According to r²SCAN+U, Sr3Cr2O6 (I4/mmm) has a D$_{calc}$ of 5.11 g/cm3 and an energy above the convex hull of competing phases of 40 meV atom⁻¹.

At the r2SCAN meta-GGA level, triclinic InNbO$_3$ (P$\bar{1}$) shows a theoretical band gap of 1.6 eV.